With transition-state theory on r2SCAN+rVV10, we obtain for bis(cyclopentadienyl)dimethylhafnium adsorbed on a full inhibitor layer of bis(dimethylamino)dimethylsilane (bound by SiMe2(NMe2)2 → SiC4H12N* + C2H6N*; 1.3 per nm²) on pristine W(110) (1.48 nm² cell, gas at 10 Pa) (remark: not checked against measurements; with estimated vibrations) a log10 of the equilibrium site occupancy (fraction of sites) by the intact molecule at 250 °C, neglecting reactions of -7.5.